Formula; Symmetry; System; Theory; Remark; Result
Y2Co3AlGe4; P-4m2; Ga dopant on an Al site, 1/4 substitution; r²SCAN; doubtful: the cells may be in different spin or electronic states, so their differences needn't come from the stated change; substitution energy 0.2 eV
La6In2Sb; -; film, in (10-10) orientation,, roughly 8 angstroms thick, using the ordered phase's crystallographic axes, outermost indium atoms replaced by zinc; r²SCAN; -; DOS within ~0.2 eV of E_F 1.409 states/eV per atom